Compound; Space group; System; Method; Result
K2Cu2TiSe4; C222; -; SevenNet-l3i5+D3(BJ) (machine-learned potential); formation energy from the elements -0.96 eV/atom
Fe3CoS6; R-3; -; N12; "D(E) averaged from about 0.2 eV below to about 0.2 eV above EF 0.959 states/eV per atom; degree of spin polarisation around EF -52.32 %; maximum site-projected spin moment 0.645 Bohr magnetons"
MgAg2GeSe4; P1; -; r2SCAN meta-GGA; "crystallographic density Dx 5.047 g/cc; average nearest-neighbor distance 2.462 angstrom; length of lattice vector a 7.217 angstrom; lattice constant b 7.253 angstrom; length of lattice vector c 8.374 angstrom"
In5N2Sb3; Imm2; under an applied pressure of 1 GPa; optB88-vdW; calculated electronic band gap 0.00 eV
IrBiSe; P213; uniaxially strained by +0.8% along [111]; SevenNet-l3i5 (machine-learned potential); "E(ε) − E(0) 0.431 meV atom⁻¹; uniaxial stress (+ tensile, − compressive) 0.800 GPa"
LaIn2BiSe4; P2/m; -; AM05; "photon energy at which the absorption coefficient reaches 10 μm⁻¹ 1.376 eV; R at 589 nm 48.12 %; refractive index at a wavelength of 589 nm 4.518; optical constant k at λ = 589 nm 2.094; refractive index at a wavelength of 193 nm 0.798; optical constant k at λ = 193 nm 1.762"
Fe2NiB3; R32; -; DFT-LDA; D(E) averaged from about 0.2 eV below to about 0.2 eV above EF 0.694 states/eV per atom
Li2HCl; R-3m; -; DFT (PBEsol); hole eff. mass (directional harmonic avg.) 0.739 m₀
C10H14N4NiO10; P-1; -; HLE17; maximum site-projected spin moment 1.620 Bohr magnetons
Mg3S2Te; P63mc; -; DFT (PBEsol); volume per atom 25.7 A^3/atom
PbClI; P4/nmm; -; rev-vdW-DF2; "shear modulus (VRH average) 9.69 GPa; Young's modulus (Voigt–Reuss–Hill average) 26.69 GPa; ν_VRH 0.377"
Fe5Sn; P-3m1; -; DFT (PBEsol); volume per atom 12.4 A^3/atom